A surface Co atom (bonded to 9 Co, and to Al of the adsorbate; level with the adsorbate-free surface's top heavy atom; one of 3 alike) beside reacted AlHMe2 (split into CH3Al (on Co), H (on Co) and CH3 (on Co)) on adsorbate-free Co (0001) facet (adsorbate coverage of 1.19 per nm²) was studied in r2SCAN+rVV10 (remark: other products may be lower), where its shortest Co-Co bond distance equals 2.39 Å, its largest bonded Co–Co distance equals 2.50 Å and its Co–Al(ads) bond length equals 2.40 Å.